DFT results

KLu(CO₃)₂ (C2/c) | r2SCAN+rVV10 | net magnetization 0.0 μB per atom
HfPdGa (P6̄2c) | DFT-r2SCAN | net magnetization 0.0 μB per atom
Al3CrO6 (R3) | r2SCAN+U | net magnetization 0.0 μB per atom
Ni3O4 (Cmmm) | r2SCAN+U | net magnetization 0.0 μB per atom